DFT results

stannite Cu2MnSnSe4 (space group No. 121) by r2SCAN → net moment 0.00 μB/atom
PbBiO2Br (space group No. 107) by r2SCAN → energy of formation -1.32 eV/atom